1. In2S (space group Cmcm): PBEsol (remark: without LO-TO splitting) highest-frequency Γ mode without LO–TO splitting 159 1/cm
2. CuF2Li4N (space group Immm): LDA (remark: without LO-TO splitting) highest-frequency Γ mode without LO–TO splitting 1006 1/cm
3. high-cristobalite aluminum phosphate: r²SCAN (remark: without LO-TO splitting) highest-frequency Γ mode without LO–TO splitting 1196 1/cm
4. TiNbVN3 (space group Cm): PET-OMAD-S (machine-learned potential) (remark: without LO-TO splitting) highest-frequency Γ mode without LO–TO splitting 652 1/cm
5. ScSbO4 (space group P2/c): r²SCAN (remark: without LO-TO splitting) highest-frequency Γ mode without LO–TO splitting 762 1/cm
6. AsSeCl (space group P3m1), at 1 GPa: r²SCAN+D3(BJ) (remark: without LO-TO splitting) highest-frequency Γ mode without LO–TO splitting 284 1/cm
7. Pt2S4Se2Sn (space group P3m1), -3% uniaxial strain along [1-100]: rVV10 (remark: without LO-TO splitting) highest-frequency Γ mode without LO–TO splitting 319 1/cm
8. As4Ga2In3Sb (space group R3m), at 1.5 GPa: PBEsol (remark: without LO-TO splitting) highest-frequency Γ mode without LO–TO splitting 259 1/cm